formula; symmetry; theory; theoretical energy band gap [eV]
monoclinic GaAl3P3As; Pm; DFT-HSE06; 2.05